Calculated properties

Formula; Space group; Case; Theory; Remark; Result
SiC (carborundum); P6₃mc, no. 186; Mo_Si at the C core of the vacancy-type Frank partial, 4H polytype, b = 1/4[0001], line direction ⟨11-20⟩, fault plane (0001), lowest-energy core found, one defect every 12.3 Å along the line; HSE06 on r²SCAN geometries; the same calculation in r2SCAN missed its lab check in Si; "segregation energy to the dislocation with EF at VBM + 0.74 eV, sign chosen so that positive means attraction 2.14 eV; segregation energy to the dislocation with EF at VBM + 2.27 eV, sign chosen so that positive means attraction 2.32 eV"
GaAs; F-43m; interstitial F at the Ga core of the 90° Shockley partial, Burgers vector 1/6⟨112⟩, line along ⟨110⟩, glide plane (111), core structure: glide set, with the double-period reconstruction, one defect per 16.0 Å of line; dielectric-dependent r²SCAN hybrid on r²SCAN geometries; "the same calculation in r2SCAN missed its lab check in Si; includes the potential of a charged line, which depends on the cell"; binding energy to the dislocation (positive = attractive) for a mid-gap Fermi level, charge state +1 at the core and -1 in the bulk 1.68 eV
InP (indium(III) phosphide); F4̄3m, no. 216; As_In substitutional defect at a 90° Shockley partial with P core, Burgers vector 1/6⟨112⟩, line along ⟨110⟩, glide plane (111), core structure: glide set, with the double-period reconstruction, one defect per 16.7 Å of line; r2SCAN; this method missed its lab check in Si; "binding energy to the dislocation (positive = attractive) for a mid-gap Fermi level, charge state 0 at the core and +1 in the bulk 1.04 eV; segregation energy to the dislocation for charge state 0, sign chosen so that positive means attraction 1.16 eV"
Ta (tantalum metal); Im3̄m, no. 229; substitutional Sc (Ta site) at the 1/2⟨111⟩ dislocation of edge character, 1/2⟨111⟩(110) slip system, dislocation line along ⟨112⟩, one defect every 8.0 Å along the dislocation; RPBE on PBEsol geometries; the same calculation in r2SCAN missed its lab check; binding energy to the dislocation (positive = attractive) 0.65 eV
GaN (gallium(III) nitride); P6₃mc, no. 186; substitutional Ca on the Ga site at a pure-screw threading dislocation (b = c), b = [0001], line direction [0001], lowest-energy core found, one defect every 10.4 Å along the line; HSE06 on r²SCAN geometries; the same calculation in r2SCAN missed its lab check in Si; "segregation energy to the dislocation with EF at VBM + 1.36 eV, sign chosen so that positive means attraction 2.41 eV; segregation energy to the dislocation with EF at VBM + 3.07 eV, sign chosen so that positive means attraction 1.73 eV"
Si (elemental silicon); Fd3̄m, no. 227; Si-site W impurity at the 90-degree Shockley partial dislocation, Burgers vector 1/6⟨112⟩, line along ⟨110⟩, glide plane (111), core structure: glide set, with the single-period reconstruction, one defect per 15.4 Å of line; HSE06 on r²SCAN geometries; "the same calculation in r2SCAN missed its lab check; the clean core has a lower form, which was corrected for"; "segregation energy to the dislocation with EF at VBM + 0.1 eV, sign chosen so that positive means attraction 1.30 eV; segregation energy to the dislocation with EF at VBM + 0.98 eV, sign chosen so that positive means attraction 1.57 eV"
Al (aluminium); Fm3̄m, no. 225; Al-site W impurity at the 60° dislocation (b = 1/2⟨110⟩), 1/2⟨110⟩(111) slip system, dislocation line along ⟨110⟩, one defect every 8.5 Å along the dislocation; PBEsol; "the same calculation in r2SCAN missed its lab check; only the best place tried, as it's hardly bound or is repelled"; binding energy to the dislocation (positive = attractive) 0.00 eV
Nb (niobium metal); Im3̄m, no. 229; substitutional Zn on the Nb site at the 1/2⟨111⟩ screw dislocation, slip vector 1/2⟨111⟩, line sense along ⟨111⟩, one defect per 8.5 Å of dislocation length; r²SCAN on PBEsol geometries; this method missed its lab check in other metals; binding energy to the dislocation (positive = attractive) 0.12 eV
AlSb (aluminium antimonide); F4̄3m, no. 216; substitutional Te on the Sb site at the Sb-core 90° Shockley partial, Burgers vector 1/6⟨112⟩, line along ⟨110⟩, glide plane (111), core structure: glide set, with the double-period reconstruction, one defect per 17.5 Å of line; HSE06 on r²SCAN geometries; "the same calculation in r2SCAN missed its lab check in Si; the core shifts or is rebuilt, so it depends on the defects' spacing; includes the potential of a charged line, which depends on the cell"; "segregation energy to the dislocation with EF at VBM + 0.31 eV, sign chosen so that positive means attraction -0.11 eV; segregation energy to the dislocation with EF at VBM + 1.01 eV, sign chosen so that positive means attraction 1.19 eV"